Calculated properties

At the optB88-vdW level, a sheet of NbSnS4 (space group P2/m) (1 layer) shows a work function of 6.2 eV.
According to DFT (PBEsol), the (111) surface of Ni (space group Fm-3m) (8.0 Å film) has a work function of 5.2 eV. Experiment gives it a work function of 5.22 eV (fcc, single crystal, (111) face, thermionic emission).
According to DFT (PBEsol), the PaC2(001) surface (space group No. 139) (6.1 Å film) has a work function of 4.3 eV.
At the r2SCAN meta-GGA level, the (11-20) surface of Zr4C3N (space group R-3m) (6.6 Å film) shows a work function of 3.0 eV.
At the DFT (PBEsol) level, the Al2Cu(001) surface (space group No. 71) (8.3 Å film) shows a work function of 4.2 eV.
According to DFT (PBE), the InSn(010) surface (space group No. 12) (5.7 Å film) has a work function of 4.1 eV.
At the DFT-LDA level, the CsCl-type CeTe(110) surface (8.0 Å film) shows a work function of 3.1 eV.
According to WC, a neutral Hf vacancy defect in a sheet of HfZrO3Te (24-atom cell) (remark: doubtful) has a work function of 5.2 eV.
According to DFT (PBE), the (10-10) surface of VMoN2 (space group P-3m1) (9.6 Å film) has a work function of 4.3 eV.
At the DFT (PBE) level, the HfTaC2(110) surface (space group No. 123) (9.0 Å film) shows a work function of 3.4 eV.
At the DFT (PBE) level, a two-dimensional (2D) nanosheet of Nb4S4Te3Se (remark: doubtful) shows a work function of 5.4 eV.
At the DFT-LDA level, the (11-20) surface of Ni2AuInBi (space group P3m1) (6.5 Å film) shows a work function of 4.6 eV.